DFT results

## Zr in place of one N atom 0.8 Å below the N-terminated ε-TaN(10-11) surface, Zr relaxes off the site
RPBE on rescaled rev-vdW-DF2 geometries results
remark: the same calculation in rev-vdW-DF2 missed its lab check on pure metals; reference state: metastable, as a structure with a displaced host atom lies over 1 eV lower
segregation energy relative to the equivalent site 4.8 Å below the surface (negative if this site is favored): -8.46 eV